Calculated properties

[hybrid DFT (HSE06)] a Si dangling bond (backed by three Si) with P in place of the Si near the interface of nitrided SiO2 on Si(001), 1.4 Å into the Si from interface 1 (remark: one site in one model; shallow levels aren't counted): stable charge across the gap of Si = 0.00 e
[hybrid DFT (HSE06)] interstitial O near the interfaces of the Si(110)/SiO2/HfO2 stack, 3.5 Å into the amorphous HfO2 from interface 3, the second interface of SiO2 with HfO2, bonded to 1 Hf + 1 Si at charge 0, bonded to 2 Hf + 1 Si at charge -2 (remark: one site in one model; shallow levels aren't counted; its depth differs with its charge): stable charge across the gap of Si = -2 e